Computed values

We ran DFT (r2SCAN) on the (100) facet of Fe2Pd8Au [C2/m, monoclinic] (13.2 Å film) (remark: doubtful) and found that its spin polarisation of the electronic states near the Fermi level is -44.68 %. We ran rev-vdW-DF2 on Mg7TiH16 [Fm-3m, cubic] (remark: doubtful) and found that its spin polarisation of the electronic states near the Fermi level is 31.87 %. When the (110) facet of TiVZn4 [P4/mmm, tetragonal] (3.8 Å film) is calculated with DFT (PBEsol), the spin polarisation of the electronic states near the Fermi level is -34.88 % and the maximum atom-resolved spin moment is 0.790 Bohr magnetons. When the (100) facet of triiron aluminide (Fe3Al) [I4/mmm, tetragonal] (6.0 Å film) is calculated with DFT (PBEsol) (remark: doubtful), the spin polarisation of the electronic states near the Fermi level is -44.12 %. We ran HLE17 on Va_Nb^0 (site 2 of 2) in Nb2WVS8 [Pmm2, orthorhombic] (24-atom cell) (remark: doubtful: the cell, or its vacuum, may be too small for this result) and found that its spin polarisation of the electronic states near the Fermi level is -19.40 %. When the (110) facet of Zr5Fe4Co [P4/mmm, tetragonal] (8.8 Å film) is calculated with DFT (r2SCAN) (remark: doubtful), the spin polarisation of the electronic states near the Fermi level is -31.43 %. When Mn_Ir in ZrIrCoZn [F-43m, cubic] (1 in 8) is calculated with DFT (r2SCAN), the spin polarisation of the electronic states near the Fermi level is -11.11 % and the maximum atom-resolved spin moment is 3.520 Bohr magnetons. We ran BEEF-vdW on Gd4PdGa12 [Im-3m, cubic] (remark: doubtful) and found that its spin polarisation of the electronic states near the Fermi level is -38.83 %. We ran DFT (PBEsol) on Ba2TiRuO6 [Fm-3m] and found that its spin polarisation of the electronic states near the Fermi level is -36.39 %, its isotropic shear modulus μ (Hill approximation) is 105.5 GPa, its aggregate Young's modulus Y (VRH) is 266.0 GPa, its C11 is 326.4 GPa, its C12 is 114.3 GPa and its C44 is 105.2 GPa. When the (100) facet of EuRh2Ge2 [I4/mmm, tetragonal] (4.1 Å film) is calculated with DFT (PBEsol), the spin polarisation of the electronic states near the Fermi level is 62.01 % and the maximum atom-resolved spin moment is 6.758 Bohr magnetons. We ran DFT (r2SCAN) on Zn_Mn in Mn2IrN [P-6m2, hexagonal] (1 in 18) (remark: doubtful) and found that its spin polarisation of the electronic states near the Fermi level is 9.41 % and its maximum atom-resolved spin moment is 3.485 Bohr magnetons. When Al_Ru in LiAg3Ru2O6 [C2/m, monoclinic] (1 in 6) is calculated with DFT (PBEsol), the spin polarisation of the electronic states near the Fermi level is -27.37 %.